Computed values

Crystal	Case	Functional	Remark	Result
otherwise H-terminated Si(001)-(2×1) with rebonded SB steps	reaction SiH3CH3(g) → SiH2CH3* + H* (dissociative adsorption) at the two atoms of the upper terrace's last dimer (bare Si and bare Si), periodic surface cell, 4.73 nm²	transition-state theory on r2SCAN+rVV10	this method missed its lab check on barriers	log rate (base 10, s⁻¹ per free site) with the gas at 1 Torr as the initial state, at 400 °C 2.3; log rate (base 10, s⁻¹ per free site) with the gas at 1 Torr as the initial state, at 600 °C 2.2; log rate (base 10, s⁻¹ per free site) with the gas at 1 Torr as the initial state, at 800 °C 2.2; log rate (base 10, s⁻¹ per free site) with the gas at 1 Torr as the initial state, at 1000 °C 2.2; log10(k/s⁻¹) from the adsorbed state at 400 °C 10.7; log10(k/s⁻¹) from the adsorbed state at 600 °C 11.0
α-cristobalite SiO2(101) with 4.9 F per nm²	ligand transfer F* + HCl → Cl* + HF, which hands Cl to a top Si atom (originally bonded to 3 O and 1 F), 1.63 nm² cell	transition-state theory on RPBE//r2SCAN+rVV10	r2SCAN+rVV10 missed its lab check on barriers	lg(r/s⁻¹) per free surface site at 150 °C, starting from the gas at a pressure of 1 Torr -19.8; lg(r/s⁻¹) per free surface site at 250 °C, starting from the gas at a pressure of 1 Torr -15.5; lg(r/s⁻¹) per free surface site at 350 °C, starting from the gas at a pressure of 1 Torr -12.6